Calculated properties

Crystal, Space group, Functional, Remark, ΔE_f [eV/atom]
CuSc5Se6S2, "R3m, #160", DFT-PBEsol, -, -1.56
Sc4IrCu2Al, R-3m, hybrid DFT (HSE06), doubtful: it includes the strain energy of another functional's geometry, -0.62
Rh-Ni compound Rh3Ni, "Pm-3m, #221", hybrid DFT (HSE06), doubtful: it includes the strain energy of another functional's geometry, -0.04
Sc-Pt-Rh-In compound Sc2PtRh7In6, "Pm, #6", DFT-PBEsol, -, -0.64